First-principles data

With hybrid DFT (HSE06), we obtain for gallium on the mercury site in MnHgTe2 in R-3m (substitution level 1/7) a net spin moment of the cell of 23.81 μB and a largest spin moment on one atom of 4.098 μB.